Calculated properties

Calculations on the wurtzite GaAs(101̄0) surface (P6₃mc, No. 186) (10.3 Å film) with DFT-LDA yield an E_vac − E_CBM of 4.1 eV. When GaAs (F-43m) is measured, the electron affinity is 4.07 eV (p-type). With PBE+D3(BJ), we obtain for a sheet of rhombohedral As₂Se₃ (R3̄m, No. 166) (2 layers) an energy of cleavage of 0.4 J/m2. With DFT (PBEsol), we obtain for the trigonal Au₂Ag(112̄0) surface (P3̄m1, No. 164) (4.3 Å film) a calculated energy gap of 0.0 eV. Calculations on cubic Ca₃Pb (Pm3̄m, No. 221) with DFT (PBE) (remark: doubtful: the cell and its end members may not have kept one structure) yield a mixing enthalpy (reference states: Ca and Pb, both in space group Fm3̄m) of -388.1 meV per atom. Calculations on the (010) surface of W2Mo3 (Fmmm) (6.7 Å film) with DFT (PBEsol) yield a surface energy of 3.4 J/m2. With DFT (PBEsol), we obtain for the orthorhombic ScGaN₂(100) surface (Pmn2₁, No. 31) (6.7 Å film) a surface energy of 1.5 J/m2. With SevenNet-l3i5 (machine-learned potential), we obtain for the orthorhombic SrSnO₃(001) surface (Pnma, No. 62) (5.8 Å film) a surface energy of 1.0 J/m2. With GFN1-xTB (tight binding), we obtain for a neutral single vacancy (site 4 of 4) in triclinic Si (P1̄, No. 2) (32-atom cell, from the pure elements) a defect formation energy of 1.9 eV.